Calculated properties

Al4Te2SeS (space group Cm) by DFT-PBEsol => formation energy -0.32 eV/atom
SnSi4C5 (space group P3m1) by DFT-PBEsol => formation energy 0.09 eV/atom
hexagonal ScY₂AlO₆ (space group P6̄m2, hexagonal) by DFT-r2SCAN => formation energy -3.69 eV/atom
monazite-type BiPO₄ by SevenNet-0 (machine-learned potential) => formation energy -1.98 eV/atom; vs lab value: formation enthalpy = -1173 kJ/mol (monoclinic)
orthorhombic MgCoMn₄O₈ (space group F222, orthorhombic) by PBE+U => formation energy -2.10 eV/atom
Na2Nb2O3S3 (space group R3) by DFT-PBE => formation energy -1.57 eV/atom
rhombohedral Eu₂Re₁₅Ge₂ (space group R3̄m, rhombohedral) by PBE+U => formation energy 0.28 eV/atom
hexagonal HfMoN₂ (space group P6̄m2, hexagonal) by DFT-r2SCAN (remark: doubtful: it includes the strain energy of another functional's geometry) => formation energy -1.10 eV/atom
tetragonal Ta₂WC₃ (space group I4/mmm, tetragonal) by PET-OMat-S (machine-learned potential) => formation energy -0.33 eV/atom
trigonal Sb₃Ga₃N₄As₂ (space group P3m1, trigonal) by DFT-PBEsol => formation energy 0.27 eV/atom
InIO3 (space group P63) by MACE-MPA-0 (machine-learned potential) => formation energy -0.55 eV/atom
BaSrTi2O6 (space group Imm2) by RPBE (remark: doubtful: it includes the strain energy of another functional's geometry) => formation energy -2.90 eV/atom
orthorhombic Re₃Mn₃Pt₂ (space group Amm2, orthorhombic) by DFT-PBEsol => formation energy -0.18 eV/atom
Pb2SbNbO6 (space group Amm2) by DFT-PBEsol => formation energy -1.71 eV/atom
Li2WO4 (space group Fd-3m) by DFT-r2SCAN (remark: doubtful: it includes the strain energy of another functional's geometry) => formation energy -2.42 eV/atom; vs lab value: Li2WO4 (trigonal, R-3): formation enthalpy = -1604 kJ/mol
Pb3HfZr2O9 (space group Cmmm) by DFT (LDA) (remark: doubtful: it includes the strain energy of another functional's geometry) => formation energy -2.84 eV/atom
trigonal HfTaCN (space group P3m1, trigonal) by DFT-PBEsol => formation energy -1.21 eV/atom
NbCrN2 (space group Pmm2) by PET-OMat-S (machine-learned potential) => formation energy -0.75 eV/atom
trigonal Cd₄Hg₂S₃Se₃ (space group P3m1, trigonal) by MACE-MPA-0 (machine-learned potential) => formation energy -0.48 eV/atom
tetragonal CsInHf₂O₆ (space group P4/mmm, tetragonal) by DFT-PBE => formation energy -2.44 eV/atom
TaNbCrN3 (space group Imm2) by SevenNet-0 (machine-learned potential) => formation energy -0.77 eV/atom
hexagonal ordered WS₁.₅Se₀.₅ (space group P6̄m2, hexagonal), P-6m2 order with 20% unlike pairs by DFT (LDA) (remark: doubtful: it includes the strain energy of another functional's geometry) => formation energy -0.91 eV/atom
tetragonal ScNbO₄ (space group P4̄m2, tetragonal) by PW91 => formation energy -2.98 eV/atom
Al4N3As (space group Amm2) by DFT-PBE => formation energy -0.79 eV/atom
tetragonal Nd₂TiAlO₆ (space group P4/mmm, tetragonal) by DFT-PBE (remark: not the ground state) => formation energy -3.23 eV/atom
monoclinic K₂TaNbO₆ (space group C2, monoclinic) by DFT-PBEsol => formation energy -2.60 eV/atom
tetragonal La₂Rh₂In (space group P4/mbm, tetragonal) by DFT-PBEsol => formation energy -0.69 eV/atom
monoclinic Lu₂MnPtO₆ (space group P2₁/c, monoclinic) by PBE+U => formation energy -2.75 eV/atom
hexagonal HgMg₂S₃ (space group P6₃mc, hexagonal) by DFT-PBE => formation energy -0.98 eV/atom
MoWN2 (space group P-6m2) by DFT-PBEsol => formation energy -0.44 eV/atom
tetragonal Cs₂AuInI₆ (space group P4/mmm, tetragonal) by DFT-PBEsol => formation energy -1.00 eV/atom
ZrSSe, sheet by r2SCAN+rVV10 (remark: doubtful: it includes the strain energy of another functional's geometry) => formation energy -1.65 eV/atom